1. O vacancy with 2 La in place of 2 Hf beside it near the interface of orthorhombic HfO2(100) on amorphous SiO2, located 0.3 Å inside the orthorhombic HfO2 layer from interface 1: HISS (remark: one site in one model; a metastable level in HSE06; involves a charge at which the stack's own anions bond to each other; the same calculation in HSE06 missed its lab check) trap level Et(+2/+1) referenced to EV of orthorhombic HfO2 2.05 eV